First-principles data

Task: estimate the GGA-PBEsol result for a single phosphorus atom on the (211) face of molybdenum (remark: not checked against measurements).
Answer: E_b of the adatom relative to the free atom (negative = bound) -6.417 eV

Task: estimate the PBEsol on HSE06 geometries result for a sulfur substitutional complexed with a selenium substitutional (S_Si–Se_Si) in Si (charge +1, spin 1/2, about C3v symmetry, nucleus: Si with 3 Si at 2.33 to 2.35 Å and 1 Se at 2.41 Å, 4.77 Å from the atom with the most spin, mean of 3 alike) (remark: probably depends on the cell's size; sensitive to the k-mesh; the isotropic part lacks core polarization).
Answer: A_iso(²⁹Si) -9.12 MHz and anisotropic ²⁹Si hyperfine constant b (A∥ = a + 2b) -4.06 MHz